Calculated properties

| crystal | symmetry | system | functional | remark | result |
|---|---|---|---|---|---|
| InGaZnO4 | P2/m | vacancy of In next to interstitial H, with its cations ordered, on the In site with 6 O neighbours at a mean 2.19 Å, net spin 2 μB at charge +2 and 1 μB at charge +1 | HSE06 | the same atoms are lower as another defect; from an extrapolated curve; such values missed their lab check | relaxation energy in charge state +2, from the equilibrium geometry of charge state +1 1.44 eV |
| α-quartz silicon(IV) oxide | P3₂21 | Sn_{Si}–S_{O} complex, net spin 0 μB at charge +2 and 1 μB at charge +1, in a metastable form at charge +2 | DD-r2SCAN | it has rearranged away from the named sites; one charge is never the lowest (negative U); a lower electronic state was found; such values missed their lab check | relaxation energy in charge state +2, from the equilibrium geometry of charge state +1 3.01 eV; relaxation energy in charge state +1, from the equilibrium geometry of charge state +2 4.08 eV |
| baddeleyite-type hafnium(IV) oxide | - | V_{O}–Ca_{Hf} complex, on the O site with 3 Hf neighbours at a mean 2.08 Å, net spin 0 μB at charge 0 and 1 μB at charge -1, in a metastable form at charge -1 | r2SCAN | such values missed their lab check | relaxation energy in charge state 0, from the equilibrium geometry of charge state -1 1.27 eV; HR factor, q = 0, starting at the q = -1 geometry 41; effective phonon frequency ħΩ for charge state 0 in the 0/-1 configuration coordinate diagram 26 meV; relaxation energy in charge state -1, from the equilibrium geometry of charge state 0 1.23 eV; HR factor, q = -1, starting at the q = 0 geometry 38; effective phonon frequency ħΩ for charge state -1 in the 0/-1 configuration coordinate diagram 28 meV |
| corundum (aluminum(III) oxide) | - | Hᵢ–Si_{Al} complex, net spin 1 μB at charge +1 and 0 μB at charge 0, in a metastable form at charge +1 | HSE06 | one charge is never the lowest (negative U); such values missed their lab check | relaxation energy in charge state +1, from the equilibrium geometry of charge state 0 2.22 eV; HR factor, q = +1, starting at the q = 0 geometry 24; effective phonon frequency ħΩ for charge state +1 in the +1/0 configuration coordinate diagram 90 meV; relaxation energy in charge state 0, from the equilibrium geometry of charge state +1 2.80 eV; HR factor, q = 0, starting at the q = +1 geometry 34; effective phonon frequency ħΩ for charge state 0 in the +1/0 configuration coordinate diagram 79 meV |
| ZnO (zinc monoxide) | - | point defect C_{O}, net spin 0 μB at charge +4 and 1 μB at charge +3 | r2SCAN | the same atoms are lower as another defect; one charge is never the lowest (negative U); an unsure charge correction; such values missed their lab check | relaxation energy in charge state +4, from the equilibrium geometry of charge state +3 0.99 eV; HR factor, q = +4, starting at the q = +3 geometry 57; effective phonon frequency ħΩ for charge state +4 in the +4/+3 configuration coordinate diagram 15 meV; effective phonon frequency ħΩ for charge state +3 in the +4/+3 configuration coordinate diagram 15 meV |
| β-Si3N4 | P63/m | Si on N's site next to interstitial H, on the N site with 3 Si neighbours at a mean 1.74 Å, net spin 1 μB at charge -1 and 0 μB at charge -2, in a metastable form at charge -1 | HSE06 | one charge is never the lowest (negative U); the pair isn't bound at some charges; such values missed their lab check | relaxation energy in charge state -1, from the equilibrium geometry of charge state -2 1.07 eV; HR factor, q = -1, starting at the q = -2 geometry 25; effective phonon frequency ħΩ for charge state -1 in the -1/-2 configuration coordinate diagram 37 meV; relaxation energy in charge state -2, from the equilibrium geometry of charge state -1 1.40 eV; HR factor, q = -2, starting at the q = -1 geometry 28; effective phonon frequency ħΩ for charge state -2 in the -1/-2 configuration coordinate diagram 45 meV |
| Si (elemental silicon) | - | Oᵢ–Nᵢ complex, net spin 0 μB at charge +1 and 1 μB at charge 0 | HSE06 | one charge is never the lowest (negative U); such values missed their lab check | relaxation energy in charge state +1, from the equilibrium geometry of charge state 0 0.80 eV |
| molybdenite (moly disulfide) | P6₃/mmc | point defect Hᵢ, net spin 0 μB at charge +1 and 1 μB at charge 0 | r2SCAN | from an extrapolated curve; such values missed their lab check | relaxation energy in charge state 0, from the equilibrium geometry of charge state +1 0.45 eV |
| ZnSe (zinc monoselenide) | - | point defect Cr_{Zn}, net spin 3 μB at charge +1 and 4 μB at charge 0 | HISS | such values missed their lab check | relaxation energy in charge state +1, from the equilibrium geometry of charge state 0 0.37 eV; HR factor, q = +1, starting at the q = 0 geometry 22; effective phonon frequency ħΩ for charge state +1 in the +1/0 configuration coordinate diagram 16 meV; relaxation energy in charge state 0, from the equilibrium geometry of charge state +1 0.40 eV; HR factor, q = 0, starting at the q = +1 geometry 23; effective phonon frequency ħΩ for charge state 0 in the +1/0 configuration coordinate diagram 16 meV |
| AlN (aluminium nitride) | - | point defect O_{N}, net spin 1 μB at charge 0 and 0 μB at charge -1 | r2SCAN | one charge is never the lowest (negative U); such values missed their lab check | relaxation energy in charge state 0, from the equilibrium geometry of charge state -1 1.53 eV |
| HfZrO₄ (hafnium zirconate) | Pc | point defect Zn_{Hf}, net spin 0 μB at charge 0 and 1 μB at charge -1 | HISS | a lower electronic state was found; one charge is never the lowest (negative U); such values missed their lab check | relaxation energy in charge state 0, from the equilibrium geometry of charge state -1 3.68 eV |
| hexagonal lanthanum sesquioxide | - | point defect Sn_{La}, net spin 0 μB at charge -1 and 1 μB at charge -2, in a metastable form at charge -1 | DD-r2SCAN | one charge is never the lowest (negative U); such values missed their lab check | relaxation energy in charge state -1, from the equilibrium geometry of charge state -2 1.98 eV |
| monoclinic gallium sesquioxide | - | V_{Ga}–F_{O} complex, on the Ga site with 4 O neighbours at a mean 1.84 Å and the O site with 3 Ga neighbours at a mean 1.91 Å, net spin 3 μB at charge +1 and 2 μB at charge 0, in a metastable form at charge +1 | HSE06 | from an extrapolated curve; such values missed their lab check | relaxation energy in charge state +1, from the equilibrium geometry of charge state 0 1.03 eV; HR factor, q = +1, starting at the q = 0 geometry 26 |
| zircon-type hafnium(IV) silicate | - | point defect Ti_{Hf}, net spin 0 μB at charge 0 and 1 μB at charge -1 | DD-r2SCAN | such values missed their lab check | relaxation energy in charge state 0, from the equilibrium geometry of charge state -1 1.00 eV; HR factor, q = 0, starting at the q = -1 geometry 17; effective phonon frequency ħΩ for charge state 0 in the 0/-1 configuration coordinate diagram 49 meV; relaxation energy in charge state -1, from the equilibrium geometry of charge state 0 1.03 eV; HR factor, q = -1, starting at the q = 0 geometry 18; effective phonon frequency ħΩ for charge state -1 in the 0/-1 configuration coordinate diagram 49 meV |
| monoclinic ZrO2 | P21/c | Ir on Zr's site, net spin 3 μB at charge +2 and 2 μB at charge +1 | HISS | the spin is unsure; such values missed their lab check | relaxation energy in charge state +2, from the equilibrium geometry of charge state +1 0.89 eV; HR factor, q = +2, starting at the q = +1 geometry 17; effective phonon frequency ħΩ for charge state +2 in the +2/+1 configuration coordinate diagram 45 meV; relaxation energy in charge state +1, from the equilibrium geometry of charge state +2 0.96 eV; HR factor, q = +1, starting at the q = +2 geometry 19; effective phonon frequency ħΩ for charge state +1 in the +2/+1 configuration coordinate diagram 43 meV |
| cubic yttrium sesquioxide | - | point defect Sb_{Y}, on the Y site with 6 O neighbours at a mean 2.28 Å, net spin 1 μB at charge +1 and 0 μB at charge 0 | HISS | one charge is never the lowest (negative U); such values missed their lab check | relaxation energy in charge state +1, from the equilibrium geometry of charge state 0 1.52 eV; HR factor, q = +1, starting at the q = 0 geometry 36; effective phonon frequency ħΩ for charge state +1 in the +1/0 configuration coordinate diagram 38 meV; relaxation energy in charge state 0, from the equilibrium geometry of charge state +1 1.61 eV; HR factor, q = 0, starting at the q = +1 geometry 41; effective phonon frequency ħΩ for charge state 0 in the +1/0 configuration coordinate diagram 35 meV |